[DD-PBE0 + transition-state theory with r2SCAN prefactors] V_O containing one H in amorphous In_2Ga_1Zn_2O_x, mean over sites (remark: a learned potential made the glass; not checked against measurements): log10(k/s⁻¹) of the lowest-barrier metal-to-metal H hop at 100 °C, q = +1 = -10.4, log10(k/s⁻¹) of the lowest-barrier metal-to-metal H hop at 250 °C, q = +1 = -3.6, log10(k/s⁻¹) of the lowest-barrier metal-to-metal H hop at 400 °C, q = +1 = 0.1